We ran r2SCAN on Zr8NbBi2 (space group C2/m, No. 12) and found that its 4d orbital population per Zr atom (occupied states) is 3.1, its occupied Zr 4d band center relative to the Fermi level is -1.33 eV, its 4d orbital population per Nb atom (occupied states) is 4.3, its occupied Nb 4d band center relative to the Fermi level is -1.21 eV, its 6s orbital population per Bi atom (occupied states) is 1.6 and its occupied Bi 6s band center relative to the Fermi level is -11.72 eV.
We ran r2SCAN+U on BaNpVO6 (space group P312, No. 149) and found that its energy above the hull (EAH) is 144 meV/atom and its D_calc is 6.06 g/cm^3.